{"compound": "Sr2BaTeS2", "space_group": "Cc", "method": "hybrid DFT (HSE06)", "bulk modulus B0 [GPa]": 41}
{"compound": "titanium aluminum antimonide (Ti8AlSb2)", "space_group": "C2/m", "method": "PET-MAD-S 1.6 (machine-learned potential)", "bulk modulus B0 [GPa]": 94}
{"compound": "RuRh4", "space_group": "C2/m", "method": "DFT (PBEsol)", "bulk modulus B0 [GPa]": 305}
{"compound": "Ru3IrCo3", "space_group": "P3m1", "method": "DFT (PBEsol)", "bulk modulus B0 [GPa]": 296}
{"compound": "indium oxide (InO)", "space_group": "I4/mmm", "method": "DFT (r2SCAN)", "bulk modulus B0 [GPa]": 96}
{"compound": "Ca-Ir-Ru compound CaIrRu", "space_group": "Imma", "method": "DFT (PBEsol)", "bulk modulus B0 [GPa]": 170}
{"compound": "Ta-Pt compound Ta4Pt", "space_group": "P-1", "method": "DFT (r2SCAN)", "bulk modulus B0 [GPa]": 226}
{"compound": "SrY2F8", "space_group": "C2", "method": "SevenNet-0 (machine-learned potential)", "bulk modulus B0 [GPa]": 83}